DFT results

Within r2SCAN+rVV10, a-Al0.76Si0.24O0.86N0.51 (remark: a learned potential made the glass) is found to have a k_min(300 K) in the Cahill-Pohl model of 1.5 W m⁻¹ K⁻¹, a high-temperature k_min from the Cahill model of 2.1 W m⁻¹ K⁻¹, a longitudinal elastic wave speed of 8.59 km/s and a transverse sound velocity vt of 4.87 km/s.
Within r2SCAN+rVV10, a-Se78Sb17Ge5 (remark: a learned potential made the glass; its conductivities tend to be high) is found to have a k_min(300 K) in the Cahill-Pohl model of 0.23 W m⁻¹ K⁻¹, a high-temperature k_min from the Cahill model of 0.24 W m⁻¹ K⁻¹, a longitudinal elastic wave speed of 2.03 km/s and a transverse sound velocity vt of 1.07 km/s.